Compound & Case & Method & Remark & Average distance between the defect N atom and 4 neighboring Ge atoms [Å] \\
\hline
diamond-cubic germanium & N$_\text{Ge}$, at the measured lattice, charge 0, Td symmetry & RPBE & the cell may be too small; may depend on the cell's size and k-points & 2.134 \\